compound	space group	functional	Eg (300 K, r2SCAN phonons) [eV]
ordered Sn₀.₅Ge₀.₂₅Si₀.₂₅	I4̄2d	HSE06's gap, shifted by Allen-Heine-Cardona theory (r2SCAN) and a learned potential's expansion (of a structure that only it relaxed)	0.47